First-principles data

1. In2AlCrTe6 (C2/c): r²SCAN+rVV10 absolute value of the spin moment μS at the Cr site (SOC included) 3.22 μ_B
2. Ce2AmN3 (Immm): DFT-r2SCAN absolute value of the spin moment μS at the Ce site (SOC included) 0.38 μ_B, absolute value of the spin moment μS at the Am site (SOC included) 5.49 μ_B
3. OsCl2F3 (P-1): r²SCAN+rVV10 absolute value of the spin moment μS at the Os site (SOC included) 1.14 μ_B, absolute value of the spin moment μS at the Cl site (SOC included) 0.17 μ_B
4. Ba2NpRuO6 (Fm-3m): DFT-r2SCAN absolute value of the spin moment μS at the Np site (SOC included) 1.20 μ_B, absolute value of the spin moment μS at the Ru site (SOC included) 0.27 μ_B, total spin moment (SOC included) 0.91 μB per formula unit
5. K3NpF8 (I4/mmm): r²SCAN+U absolute value of the spin moment μS at the Np site (SOC included) 1.68 μ_B, total spin moment (SOC included) 1.88 μB per formula unit
6. HfCoSi (Pnma): DFT-r2SCAN absolute value of the spin moment μS at the Co site (SOC included) 0.80 μ_B, total spin moment (SOC included) 0.82 μB per formula unit
7. CoPt3 (Cmmm): DFT-r2SCAN absolute value of the spin moment μS at the Co site (SOC included) 2.26 μ_B, absolute value of the spin moment μS at the Pt site (SOC included) 0.31 μ_B, total spin moment (SOC included) 3.04 μB per formula unit
8. W6Mo5Fe (P-1): DFT-r2SCAN absolute value of the spin moment μS at the Fe site (SOC included) 2.84 μ_B
9. PuAgGa (P-6m2): DFT-r2SCAN absolute value of the spin moment μS at the Pu site (SOC included) 4.90 μ_B, total spin moment (SOC included) 5.30 μB per formula unit
10. Cs3UCl7 (Cm): r²SCAN+U absolute value of the spin moment μS at the U site (SOC included) 1.77 μ_B, total spin moment (SOC included) 1.89 μB per formula unit
11. TaV2Au2 (I4/mmm): DFT-r2SCAN absolute value of the spin moment μS at the V site (SOC included) 1.79 μ_B
12. MgHf3Fe8 (R3m): DFT-r2SCAN absolute value of the spin moment μS at the Mg site (SOC included) 0.17 μ_B, absolute value of the spin moment μS at the Hf site (SOC included) 0.61 μ_B, absolute value of the spin moment μS at the Fe site (SOC included) 2.45 μ_B, total spin moment (SOC included) 15.09 μB per formula unit
13. NaTlNpCl6 (P-31c): r²SCAN+U absolute value of the spin moment μS at the Np site (SOC included) 2.74 μ_B, total spin moment (SOC included) 2.87 μB per formula unit
14. MgMnI4 (C2/m): r²SCAN+U+rVV10 absolute value of the spin moment μS at the Mn site (SOC included) 4.63 μ_B
15. Tl2Mn2TiSe4 (C2/m): DFT-r2SCAN absolute value of the spin moment μS at the Mn site (SOC included) 3.98 μ_B, absolute value of the spin moment μS at the Ti site (SOC included) 1.26 μ_B
16. Np2Tc3Si4 (P21/c): DFT-r2SCAN absolute value of the spin moment μS at the Np site (SOC included) 3.18 μ_B, absolute value of the spin moment μS at the Tc site (SOC included) 0.18 μ_B, total spin moment (SOC included) 6.46 μB per formula unit
17. ordered VTe1.5Se0.5 (Pm): r²SCAN+rVV10 absolute value of the spin moment μS at the V site (SOC included) 1.49 μ_B
18. K2CrPuS4 (P2/m): DFT-r2SCAN absolute value of the spin moment μS at the Cr site (SOC included) 3.04 μ_B, absolute value of the spin moment μS at the Pu site (SOC included) 4.44 μ_B, total spin moment (SOC included) 7.84 μB per formula unit
19. Sc6CSb2 (Fm-3m): DFT-r2SCAN absolute value of the spin moment μS at the Sc site (SOC included) 0.30 μ_B, total spin moment (SOC included) 4.12 μB per formula unit
20. Tl2USb2S6 (P-1): r²SCAN+rVV10 absolute value of the spin moment μS at the U site (SOC included) 1.77 μ_B
21. Ni4Pt5Zn (P4/mmm): DFT-r2SCAN absolute value of the spin moment μS at the Ni site (SOC included) 0.96 μ_B, total spin moment (SOC included) 5.08 μB per formula unit
22. Sc4HfAu5 (P4/mmm): DFT-r2SCAN absolute value of the spin moment μS at the Hf site (SOC included) 0.26 μ_B, total spin moment (SOC included) 0.52 μB per formula unit
23. Cs2ReIBr5 (I4mm): r²SCAN+rVV10 absolute value of the spin moment μS at the Re site (SOC included) 1.93 μ_B
24. MoFe4Ir (F-43m): DFT-r2SCAN absolute value of the spin moment μS at the Mo site (SOC included) 1.02 μ_B, absolute value of the spin moment μS at the Fe site (SOC included) 2.56 μ_B, absolute value of the spin moment μS at the Ir site (SOC included) 0.35 μ_B, total spin moment (SOC included) 9.02 μB per formula unit
25. alpha-Th2Fe7: DFT-r2SCAN absolute value of the spin moment μS at the Th site (SOC included) 0.43 μ_B, total spin moment (SOC included) 15.45 μB per formula unit
26. TiTa2Ir (P42/mmc): DFT-r2SCAN absolute value of the spin moment μS at the Ti site (SOC included) 0.35 μ_B
27. Na2ScIrO6 (I4/m): DFT-r2SCAN absolute value of the spin moment μS at the Ir site (SOC included) 0.45 μ_B
28. K3Co2PaO6 (C2/m): r²SCAN+U absolute value of the spin moment μS at the Co site (SOC included) 2.64 μ_B, total spin moment (SOC included) 5.99 μB per formula unit
29. TiCu2Au3 (P4/mmm): DFT-r2SCAN absolute value of the spin moment μS at the Ti site (SOC included) 0.70 μ_B, total spin moment (SOC included) 0.89 μB per formula unit
30. BaFeSn3 (I4mm): DFT-r2SCAN absolute value of the spin moment μS at the Fe site (SOC included) 2.56 μ_B
31. K3Pu(BO3)2 (C2/m): DFT-r2SCAN absolute value of the spin moment μS at the Pu site (SOC included) 4.28 μ_B, total spin moment (SOC included) 4.86 μB per formula unit
32. Rb2Pa2S5 (Cmce): r²SCAN+rVV10 absolute value of the spin moment μS at the Pa site (SOC included) 0.71 μ_B, total spin moment (SOC included) 1.85 μB per formula unit